First-principles data

## ZrSiC2 (space group #160), (11-20) surface, 9.9 Å film
GGA-PBE results
valence band maximum below the vacuum level: 3.60 eV

## ordered Mg0.2Cd0.8Se (space group #160), (11-20) surface, 4.4 Å film
GGA-PBE results
valence band maximum below the vacuum level: 5.87 eV

## SnO2 (tin dioxide) (space group #164), 2D slab, 1 layer
PBE+D3(BJ) results
valence band maximum below the vacuum level: 8.36 eV
measured: SnO2 (P42/mnm): ionisation energy 7.9 eV (valence band maximum relative to vacuum)

## monoclinic lithium sulfate, (001) surface, 8.0 Å film
r²SCAN+D4 results
valence band maximum below the vacuum level: 7.36 eV

## rhombohedral chromium tribromide, 2D slab, 1 layer
vdW-DF2 results
valence band maximum below the vacuum level: 6.65 eV

## orthorhombic calcium hydride, (010) surface, 8.8 Å film
SCAN results
valence band maximum below the vacuum level: 4.70 eV

## BN (boron nitride), Ge-for-N substitution (Ge_N) in a sheet, 1 in 16
GGA-PBEsol results
valence band maximum below the vacuum level: 5.26 eV

## orthorhombic zinc germanium nitride (space group #33), (100) surface, 13.6 Å film
GGA-PBEsol results
valence band maximum below the vacuum level: 5.52 eV